Calculated properties

* reduced-density amorphous InGaZnO4 (ρ = 5.53 g cm⁻³), O atom (neighbours Ga at 1.80 Å (which has 3 O), Zn at 2.20 Å (5 O), In at 2.22 Å (5 O), In at 2.40 Å (6 O); 2.51 Å from the defect) at an O vacancy (charge +2; the missing O was bonded to 2 In, 1 Ga and 1 Zn; nearest metals Ga at 2.2 Å, In at 2.3 Å, In at 2.6 Å, Zn at 3.7 Å and Zn at 3.7 Å): HSE06 ΔSCF on r2SCAN geometries (remark: not checked against measurements; a learned potential made the glass; includes a lasting rearrangement of the glass; without the cell's charged background, about 0.2 eV higher per unit of positive charge) core-level O 1s binding-energy shift (relative to its element's mean in the defect-free film) 0.69 eV
* α-quartz SiO2 (P3_221), carbon on the silicon site next to an oxygen vacancy, charge +2, atom: O with 1 C at 1.29 Å and 1 Si at 1.73 Å, 1.3 Å from the defect: HSE06 ΔSCF on r2SCAN geometries (remark: such values missed their lab check; an unsure alignment) core-level O 1s binding-energy shift (relative to the perfect crystal) 3.68 eV